DFT results

- cubic lithium antimonide, shear strain of +1.2% between the [110] and [001] directions: r2SCAN lowest optical-branch frequency at the BZ center (negative for an imaginary mode) 158.2 1/cm
- PtNiSe4 (C2/m): rVV10 heat of formation -0.3 eV atom⁻¹
- GaLu2 (I4/mmm): PBEsol K0 66 GPa
- ordered MgSe0.5Te0.5 (R-3m): WC effective mass of electrons 0.23 m0
- PdKCsI2Cl2 (P2/m): HISS hole conductivity effective mass (directional harmonic mean) 1.229 m0, polycrystalline shear modulus in the Voigt-Reuss-Hill approximation 5.61 GPa, polycrystalline Young's modulus (Hill) 14.12 GPa, highest phonon frequency at q = 0 for the cell used in the calculation 322.9 1/cm, isotropic Poisson ratio (VRH) 0.258, longitudinal acoustic velocity (polycrystalline average) 2.147 km/s
- Ta2WRu (Fm-3m): r2SCAN mean Fermi speed 4.726 10⁵ m/s, polycrystalline shear modulus in the Voigt-Reuss-Hill approximation 128.1 GPa, polycrystalline Young's modulus (Hill) 331.3 GPa, elastic stiffness coefficient c11 495.5 GPa, elastic stiffness coefficient c12 153.5 GPa, elastic stiffness coefficient c44 105.4 GPa
- ordered Si0.25Ge0.75O2 (P-4), (001) plane strained biaxially by +2.4%, remaining dimensions unchanged: PBEsol (remark: without LO-TO splitting) highest-frequency Γ mode without LO–TO splitting 1010 1/cm
- RuLaGe (P4/nmm): BLYP heat of formation -0.6 eV atom⁻¹
- NaBZrO4 (I-4): PBEsol heat of formation -2.7 eV atom⁻¹
- BaSr3SbBr5 (Imm2), -1.6% biaxial strain in the (010) plane: r2SCAN (remark: without LO-TO splitting) highest-frequency Γ mode without LO–TO splitting 159 1/cm
- TiPtSi (P63mc): MS1 cell volume per atom 15 Å^3/atom
- AlGaN2 (Cm): r2SCAN longitudinal acoustic velocity (polycrystalline average) 8.779 km/s, transverse acoustic velocity vT in polycrystalline form 5.050 km/s, ΘD (elastic) 752.9 K
- Sn3Fe3Ru3TiHf2 (Imm2): PBEsol (remark: without LO-TO splitting) highest-frequency Γ mode without LO–TO splitting 255 1/cm
- BiSbOS2 (P4/nmm): MACE-MPA-0+D3(BJ) (machine-learned potential) cell volume per atom 21 Å^3/atom
- Na2KRbS2 (P4mm): PBEsol cell volume per atom 26 Å^3/atom
- hexagonal CoMnGe, -1.5% uniaxial deformation along [11-20]: PBEsol (remark: without LO-TO splitting) highest-frequency Γ mode without LO–TO splitting 312 1/cm